Simulation summary

F$_{6}$Li$_{2}$Ti (P$\bar{3}$1m), under +3.38% shear between [0001] and [1$\bar{1}$00] by hybrid DFT (HSE06) -> theoretical smallest valence-to-conduction band gap at the same k-point 6.968 eV
ILiO$_{6}$Ti$_{2}$ (R3) by DFT (r2SCAN) -> harmonic average of the effective mass of holes over crystal directions 0.840 m_e
In2HfCl2Br4 (C2/m) by DFT (r2SCAN) -> mean high-frequency relative permittivity 4.266, directionally averaged long-wavelength refractive index 2.066
BaO$_{6}$SrTi$_{2}$ (Fm$\bar{3}$m) by hybrid DFT (HSE06) -> theoretical VBM–CBM gap 3.30 eV; vs measured: Ba0.5Sr0.5TiO3 (alloy, Pm-3m): optical gap = 3.05 eV (film, spin-coated at 5500 rpm on Si(100), annealed 850 C, reflectance Tauc plot)
Nb2MoIn9 (Fmmm) by WC (remark: doubtful: it includes the strain energy of another functional's geometry) -> ΔE$_{f}$ 0.12 eV per atom
CuIrS$_{2}$ (R$\bar{3}$m) by DFT (r2SCAN) -> ΔE$_{f}$ -0.39 eV per atom
CuLaSi (P6$_{3}$/mmc) by DFT (PBEsol) -> DOS within ~0.2 eV of E$_{F}$ 0.525 states/eV per atom
OZr$_{2}$ (P$\bar{3}$1m) by SevenNet-0 (machine-learned potential) -> ΔE$_{f}$ -1.76 eV per atom
CuSnAs (P63mc) by DFT (r2SCAN) -> theoretical VBM–CBM gap 0.00 eV
AsPRh$_{2}$Ti$_{2}$ (P$\bar{4}$m2), using the Zr$_{2}$Rh$_{2}$AsP cell parameters by DFT (PBEsol) (remark: doubtful) -> mean high-frequency relative permittivity 19.75, directionally averaged long-wavelength refractive index 4.444
InMg$_{2}$ (P$\bar{6}$2m) by TPSS (remark: doubtful) -> DOS within ~0.2 eV of E$_{F}$ 0.342 states/eV per atom
AgIn$_{3}$Sb$_{2}$Te$_{2}$ (P$\bar{4}$m2), under biaxial strain of +3% in the (001) plane by DFT (r2SCAN) -> unit-cell edge length a 4.747 Å, cell length c 12.57 Å, calculated density 5.574 g/cm³, mean distance to the closest neighbouring atom 2.834 Å, minimum distance from In to its nearest neighbors 2.851 Å, maximum first-shell In–neighbour separation r$_{max}$ 2.874 Å
ZrSHCl (R3m) by PET-OMat-S+D3(BJ) (machine-learned potential) -> Voigt–Reuss–Hill shear modulus 27.52 GPa, aggregate Young's modulus Y (VRH) 70.01 GPa, elastic constant C$_{11}$ 179.5 GPa, elastic constant C$_{12}$ 57.94 GPa, elastic constant C$_{13}$ 8.40 GPa, elastic constant C$_{33}$ 52.73 GPa
Pb2SnSe3 (P21/m) by DFT (PBEsol) -> mean Se-site bond distance (CN = 6) 3.026 Å
Al$_{3}$Ga$_{2}$InSb$_{6}$ (P3m1), at a pressure of 4 GPa by DFT (r2SCAN) -> softest optical mode frequency at q = 0 (negative if unstable) 27.24 cm⁻¹
AlGaPdRu (Pmmm), using the RuPdZnGa cell parameters by hybrid DFT (HSE06) -> DOS within ~0.2 eV of E$_{F}$ 0.156 states/eV per atom, avg. Fermi velocity v$_{F}$ 8.747 10⁵ m/s